DFT results

According to HSE, a Ga dangling bond backed by two As atoms and one O atom near the Al2O3 interface with the cation-terminated (001) face of In0.5Ga0.5As (0.5 Å into the In0.5Ga0.5As from interface 2, the lower cation-terminated (001) face of In0.5Ga0.5As against Al2O3, total charge 0, reaction: Ga-Cl + H2O → Ga-OH + HCl) (remark: one path at one site in one model; not checked against measurements) has an initial state (IS) energy with the noninteracting neutral passivated defect and H2O gas molecule as the reference of 0.57 eV, an ETS − [E(neutral passivated site) + E(H2O, gas)] of 2.27 eV and a final-state energy EFS measured from the neutral passivated site and gas-phase H2O at infinite separation of 2.17 eV.
At the HISS level, a Si3≡Si• dangling bond near the HfSiO4/Si(001) interface (0.5 Å into the Si from interface 2, the lower (001) face of Si against HfSiO4, total charge 0, reaction: Si-F + H2O → Si-OH + HF) (remark: one path at one site in one model; an end point may not be fully relaxed; not checked against measurements) shows an initial state (IS) energy with the noninteracting neutral passivated defect and H2O gas molecule as the reference of 0.03 eV, an ETS − [E(neutral passivated site) + E(H2O, gas)] of 0.66 eV and a final-state energy EFS measured from the neutral passivated site and gas-phase H2O at infinite separation of -0.02 eV.